{"compound": "orthorhombic NaLiCu2Hf4Se10", "space_group": "Amm2", "method": "MACE-MPA-0+D3(BJ) (machine-learned potential)", "remark": "doubtful: the cell and its end members may not have kept one structure", "enthalpy of mixing ΔH_mix from the Cmcm end members NaCuHf2Se5 and LiCuHf2Se5 [meV/atom]": 2.261}